crystal  system  functional  remark  work function of the uncoated surface [eV]
pristine TiN(100)  ordered monolayer of the amine C12H27N (R-NH2 → RNH2*, R = dodecyl), 3.74 molecules per square nanometre, with 1 in the computational cell  optB88-vdW on rev-vdW-DF2 geometries  not checked against measurements; noisy by about 0.05 eV  3.20
bare Cu(100)  ordered monolayer of the thiol C12H23F3S (R-SH → RS* + ½ H2, R = 12,12,12-trifluorododecyl), 3.94 molecules per nm², 1 per cell  optB88-vdW on rev-vdW-DF2 geometries  not checked against measurements; noisy by about 0.05 eV  4.84